First-principles data

[r2SCAN + harmonic transition-state theory] normally bonded Si-N pair near the polar-face 4H-SiC/nitrided SiO2 interface, 0.3 Å into the amorphous SiO2 from interface 1, the Si face, (0001), of 4H-SiC against nitrided SiO2, total charge 0, reaction: among the atoms of Si-N + HCl, a step that breaks Si-C and Cl-H and forms Si-Cl, Si-C and N-H (remark: one path at one site in one model; a more direct path may be much lower; more than one step, with one saddle converged; the reactants have a lower arrangement; only H's modes are counted; no tunnelling; not checked against measurements): factor by which the forward reaction is faster with hydrogen than with deuterium at 125 °C = 2.0, factor by which the forward reaction is faster with hydrogen than with deuterium at 400 °C = 1.7
[DFT-HSE06] N on O's site near the interface of amorphous HfO2 on amorphous InGa3Zn2O8, 2.3 Å into the amorphous InGa3Zn2O8 from interface 1, at a site bonded to 2 Ga + 1 In (remark: one site in one model; its depth differs with its charge; this method missed its lab check): isotropic HFCC (14N) of the atom with the largest spin population, charge state +4 = 42.9 MHz
[DD-r2SCAN] α-aluminum(III) oxide (R-3c), C at the O position (CO), M_tot = 1 μ_B at q = +3, M_tot = 0 μ_B at q = +2 (remark: it has rearranged away from the named sites; such values missed their lab check): vertical transition energy for radiative electron capture, initial charge state +3 = 4.83 eV, vertical optical transition energy for electron ionization at q = +2 = 8.52 eV, vertical luminescence energy for valence-band hole capture, initial defect charge +2 = 1.63 eV, vertical photoionisation energy for hole release from charge state +3 = 5.32 eV
[ωB97M-V/SMD//B3LYP-D4] the aqueous cleavage of the Si-F bond of Si(SiH3)3-F (a cluster model of silicon after a halogen's etch) by water, no further explicit waters, etchant at 1 mol/L, direct path with no adduct (remark: this method missed its lab check): Gibbs free energy barrier at 25 °C (largest rise from the reactants or any preceding minimum) = 126.9 kJ mol⁻¹, base-10 logarithm of the per-bond Eyring rate (s⁻¹) in neat water at 25 °C = -9.4
[HSE06 on r2SCAN+rVV10 geometries] polar Pca2₁ phase of HfO2 with 6.25 cat.% Y and H on 3.12% of anion sites, at zero stress, one Hf30Y2O62H2 SQS realization, spatially uniform switching, roles of polar and spacer layers exchanged (remark: not checked against measurements; may be too low, as this method's own top may lie elsewhere; another path to the same state is lower): activation barrier for ferroelectric switching = 57.5 meV per formula unit
[DFT-r2SCAN] rhombohedral LaAlO3 (R-3c), interstitial Si, in the lowest form on its migration path (remark: rough, as the host's stress is far from linear; depends on the cell's size; a rival form or path lies close; not checked against measurements): Ω_rel for q = +4 with EF at the valence-band maximum = 28.1 Å^3, V_rel (q = +4, EF = CBM) = 24.3 Å^3
[DFT-r2SCAN] amorphous indium gallium zinc oxide with an atomic ratio of In:Ga:Zn = 1:1:2, In atom (bonded to 4 O and 1 H; to 4 O without the defect; 2.21 Å from the defect) at interstitial H (charge -1; as H on metal; nearest metals Ga at 1.6 Å, In at 2.2 Å, Zn at 2.6 Å, Zn at 2.7 Å and Ga at 3.6 Å) (remark: not checked against measurements; a learned potential made the glass; usually not the lowest form at this charge; includes a lasting rearrangement of the glass; without the cell's charged background, about 0.2 eV higher per unit of positive charge; with the core hole its sign may differ): initial-state chemical shift of the In 1s binding energy from its mean in the defect-free film = 0.32 eV, initial-state In 1s core-level binding energy shift relative to the same atom in the defect-free structure = -0.12 eV
[r2SCAN+rVV10] lanthanum replacing zirconium paired with a vacancy of oxygen at the 180-degree domain wall on (100) in polar orthorhombic (Pca21) ZrO2, tetragonal pattern inverted, polar layers in register, defect in charge state +1 at (0, 0, 0) and (-0.25, -0.25, 0.25) (non-polar parent cell), 3-fold O site, wall coverage 1 per 51 Å²: distance from La to its nearest bonded neighbor at the lowest-energy domain-wall site = 2.26 Å, QB(La), lowest-energy site at the wall = 2.13 e, shortest bond length of La in the energetically favored domain = 2.28 Å, net atomic charge of La from Bader analysis, preferred domain = 2.11 e
[DD-PBE0 on HSE06 geometries] wurtzite AlN (P63mc), Li on Al's site next to Ti on Al's site, charge +1, spin 1, about C1 symmetry, nucleus: Al with 4 N at 1.87 to 1.89 Å, 4.61 Å from the atom with the most spin (remark: the ground state is unsure): ²⁷Al quadrupolar coupling constant = -3.82 MHz, Voronoi spin population of the atom = -0.001 electrons
[rev-vdW-DF2] the reaction CH3CH(CH3)OH* → CH3CH(CH3)O* + H* on Rh(111) precovered with 1.9 (MeCp) per nm², 1.57 nm² cell (remark: this method missed its lab check on clean surfaces' barriers; any barrier to entering the layer is left out): apparent activation barrier, referenced to the gas-phase reactant = -0.09 eV
[r2SCAN+rVV10] hydroxylated (001) surface of monoclinic ZrO2 with 7.5 bridging OH groups per nm², band of the symmetric Mo-O stretch of O bonded to Mo and two Zr (mixed with the skeletal bend at Zr bonded to seven O; skeletal bend at Zr bonded to six O; one mode per cell) at the reacting site after the step O-H* + MoO2Cl2 → O-MoO2Cl* + HCl, simulation cell of 1.1 nm² (remark: such values missed their lab check in r2SCAN+rVV10; the product may have lower forms; less sure, as it couples to atoms that were held): vibrational frequency in the harmonic approximation = 640 cm^-1, harmonic vibrational frequency upon H-to-D isotopic substitution = 651 cm^-1
[r2SCAN+rVV10] AlMe2(OiPr) adsorbed on bare β-Si3N4(0001), non-dissociative adsorption, θ = 0.67 nm⁻² (remark: not checked against measurements; counts from the monomer, though the vapour can be largely dimers; the surface is metastable, as it has a lower form; at best metastable, as a reacted form is lower in r2SCAN+rVV10): electronic adsorption energy ΔE_ads, exothermic negative = -5.40 eV